Calculated properties

- TiSn4Se10, neutral Se vacancy (site 1 of 5) in a sheet, 30-atom cell, from the pure elements: PET-OMat-S (machine-learned potential) defect formation enthalpy ΔH$_f$ 0.8 eV
- RhCo (space group I4$_1$/amd, No. 141), (110) surface, 7.7 Å film: r²SCAN+rVV10 surface energy σ 2.7 J m-2